First-principles data

Q: What does PET-OMAD-S (machine-learned potential) give for tetragonal In5N2P2Sb (I-4m2, no. 119)?
A: The isotropic shear modulus μ (Hill approximation) is 25.89 GPa, the polycrystalline Young's modulus (Hill) is 69.76 GPa, the elastic stiffness constant C11 is 112.8 GPa, the elastic stiffness constant C12 is 53.25 GPa, the elastic stiffness constant C13 is 63.34 GPa and the elastic stiffness constant C33 is 98.46 GPa.

Task: estimate the HSE06 result for a Ca dopant on a K site (CaK) in cubic TaKO3 (Pm-3m, no. 221) (1/8 substitution).
Answer: calculated max. energy gap near EF 3.597 eV and calculated HOMO-LUMO gap 0.000 eV
In experiments on TaKO3 (Pm-3m), the band gap is 3.6 eV (n-type).